Calculated properties

HfFeAl5 (P4/mmm), Zn substituting for Fe, 1 in 4; mBEEF (remark: doubtful: it includes the strain energy of another functional's geometry); ΔE_sub 1.35 eV
CuNi5 (#123), (110) slab, 6.9 Å film; r²SCAN+rVV10; theoretical band gap 0.00 eV
LaPtNi2 (C2/m), neutral Ni vacancy, 36-atom cell; SG4; electronic DOS in a window of about ±0.4 eV centered on the Fermi energy 0.878 states/eV per atom
Cd2HgZnTe4 (P-42m), neutral Cd-on-Hg antisite, 32-atom cell; HSE06; mean outward displacement of first-shell atoms from the defect site -0.002 Å; maximum atomic displacement in the host lattice 0.002 Å
Cu3MgSr3 (#11), neutral point defect V_Cu (9-fold site), 28-atom cell; r2SCAN; maximum atomic displacement in the host lattice 0.732 Å
SrS (strontium sulphide), film with its surfaces parallel to the (001) planes, about 15 Å thick, with Cd for the outermost Sr; PBEsol; electron affinity 5.63 eV
GeSeTe (#156), two-dimensional (2D) nanosheet, 2 layers; r²SCAN+D3(BJ); cleaving energy 0.36 J/m2
Y3ScAl4 (Im-3m); r2SCAN; incompressibility 69 GPa
P4Ru6Zr (#187), neutral point defect P_Ru (4-fold site), 33-atom cell, from the pure elements; PBEsol; energy of formation 2.83 eV
AsO8VY2 (#119); r2SCAN; electron effective mass m* 2.19 m_0
MgSr2Zn (#160), point defect Cu_Mg, 1 in 7; rev-vdW-DF2 (remark: doubtful: it includes the strain energy of another functional's geometry); ΔE_sub -0.24 eV
AgBHg2Se4 (#82); PBEsol; volume per atom 23.5 Å3/atom
OTi3Zn2 (#213); PBEsol; ΔH_f -1.14 eV/atom
IrRh3 (#139); PBEsol; volume per atom 13.6 Å3/atom
La2MgY (#119), (100) slab, 4.9 Å film; r2SCAN; mean nearest-neighbor separation 3.335 Å; z_max − z_min of the slab's atomic positions 3.118 Å; shortest interatomic distance 3.323 Å
KLi2Sb (#59); HSE06; lattice constant a 4.754 Å; lattice parameter b 7.093 Å; cell parameter along the c axis 6.528 Å; density ρ 2.636 g/cc; mean nearest-neighbor separation 2.961 Å; shortest interatomic distance 2.778 Å